[ωB97M-V//ωB97X-D3(BJ)] gaseous ZnCl2(PMe3), name: dichloro(trimethylphosphine)zinc: change in cation energy upon optimization from the neutral structure to loosely bound fragments = -0.91 eV
[optB88-vdW on rev-vdW-DF2 geometries] bare Mo(110), ordered monolayer of the sulfonic acid C4H10O3S (R-SO3H → RSO3* + ½ H2, R = butyl), 4.77 molecules per nm², 1 per cell (remark: not checked against measurements; noisy by about 0.05 eV): substrate work function before coating = 4.84 eV
[r2SCAN] amorphous oxide of Ga and Zn in the atomic ratio 1:1, O atom (bonded to 2 Ga and 1 Zn; to 2 Ga without the defect; 3.07 Å from the defect) at interstitial H (charge -1; as H on metal; nearest metals Zn at 1.6 Å, Ga at 2.6 Å, Zn at 2.6 Å, Zn at 3.0 Å and Ga at 3.1 Å) (remark: not checked against measurements; a learned potential made the glass; usually not the lowest form at this charge; without the cell's charged background, about 0.2 eV higher per unit of positive charge; with the core hole its sign may differ): initial-state O 1s binding energy relative to the average for oxygen in the defect-free film = -0.31 eV, ΔEB(O 1s, initial state) with respect to the same site in the defect-free cell = 0.24 eV
[ωB97M-V/SMD//B3LYP-D4] aqueous-phase reaction of HF2⁻ with Si(SiH3)2(OH)-SiH3 (Si cluster model) that breaks the Si-Si bond, with 6 extra explicit water molecules and 1 M etchant, via an associative route other than the lowest route identified (remark: this method missed its lab check): Gibbs energy of activation at 25 °C taken as the largest increase from the reactants or any preceding minimum = 86.9 kJ mol⁻¹
[r²SCAN-D4/SMD//B3LYP-D4] the aqueous reaction H2O + Si(OSiH3)3(OP(O)(OH)2) → Si(OH)(OSiH3)2(OP(O)(OH)2) + SiH3(OH), undissociated molecules at 1 mol/L in pure water, no explicit solvent (remark: checked against only a few measurements): change in Gibbs energy on reaction at 25 °C = 0.5 kJ mol⁻¹
[B2GP-PLYP-D3(BJ)//ωB97X-D3(BJ)] vapor-phase ZrH3(SH) splitting into neutral ZrH3 and SH fragments (remark: not checked against measurements): BDE at 0 K = 4.07 eV
[HSE06-D3(BJ)//r²SCAN+rVV10] amorphous SiO2 with 4.1 OH per nm², reaction O-H* + Ru(EtCp)(NC4H4) → O-Ru(EtCp)* + pyrrole (Ru(EtCp)(NC4H4) = (ethylcyclopentadienyl)(pyrrolyl)ruthenium) at a full inhibitor layer of acetic acid (bound by AcOH + OH* → C2H3O2* + H2O; 3.4 per nm²), 1.45 nm² cell (remark: not checked against measurements; one patch of a glass that a learned potential made; the slab has a lower form): ΔEr for forming the adsorbed products from the non-interacting reactants = 0.74 eV
[PBEsol on HSE06 geometries] zinc-blende SiC, O–vacancy defect pair (O_C–V_Si), 3C polytype, charge 0, spin 1, about C3v symmetry, nucleus: Si with 4 C at 1.88 to 1.89 Å, 4.66 Å from the atom with the most spin, mean of 6 alike (remark: the isotropic part lacks core polarization): A_iso(²⁹Si) = -1.90 MHz, anisotropic HF interaction constant b for ²⁹Si (defined by A∥ = a + 2b) = -0.48 MHz